Crystal; Case; Functional; Remark; ΔG° at 25 °C [kJ/mol]
aqueous conversion of [MoO2(C6H5O7)(OH)]²⁻ (distorted octahedral, singlet, ligand bound by 1 alcohol O and 2 carboxyl O, protonated at carboxyl O) to [MoO2(C6H5O7)(OH)(H2O)]²⁻ (octahedral, singlet, ligand bound by 1 alcohol O and 1 carboxyl O, protonated at carboxyl O); "balanced by liquid water; ligand, in any protonation state: citrate"; PBE0-D3(BJ)/SMD//B3LYP-D4 with no outer waters; not checked against measurements; 34.9